Calculated properties

crystal, case, method, remark, harmonic wavenumber of the band's lowest mode [cm-1], harmonic wavenumber of the band's highest mode [cm-1], harmonic wavenumber (as seen by a field normal to the surface) [cm-1], harmonic wavenumber (as seen by a field parallel to the surface) [cm-1]
"hydroxylated α-cristobalite SiO₂(101) (single silanols, 4.9 OH/nm²)", "band of the Si-O stretch of OH bonded to Si (mixed with the motion of the slab's own bonds; 3 modes per cell) at the reacting site after the step O-H* + HfI4 → O-HfI3* + HI, 1.6 nm² supercell", r2SCAN+rVV10, such values missed their lab check in r2SCAN+rVV10; the product may have lower forms, 931, 987, 949, 975